Simulation summary

Compound; Case; Functional; Remark; Result
Ni(111) with adsorbed BCl3; -; rev-vdW-DF2; this method missed its lab check; "adsorption energy ΔE_ads (exothermic negative) -1.14 eV; formation energy E_f with respect to gaseous HCl, BH3 and H2 -3.56 eV"
CF4 adsorbate on a bare silicon (100) substrate, p(2×2) buckled-dimer surface; adsorbed as the whole molecule, 0.85 per square nanometre; rev-vdW-DF2//r2SCAN+rVV10; the same calculation in r2SCAN+rVV10 missed its lab check; adsorbate binding energy E_b (more negative = stronger binding) -0.18 eV
Mo(CH2CHCH2)Cp(CO)2 adsorbed on Mo(110) precovered with 4.6 H per nm²; slab cell with a surface area of 1.75 nm²; optB88-vdW//rev-vdW-DF2; "the same calculation in rev-vdW-DF2 missed its lab check on clean surfaces; a bond is so stretched that an adsorbate may be little more than its pieces; an adsorbed state may be short-lived"; adsorption energy ΔE_ads (exothermic negative) -4.77 eV
CF2 adsorbed on the α-cristobalite SiO2 (101) surface (4.9 single silanols nm⁻²); adsorbed as the whole molecule, 0.61 per square nanometre; RPBE-D3//r2SCAN+rVV10; "the same calculation in r2SCAN+rVV10 missed its lab check; at best metastable, as a reacted form is lower in r2SCAN+rVV10"; adsorbate binding energy E_b (more negative = stronger binding) -0.27 eV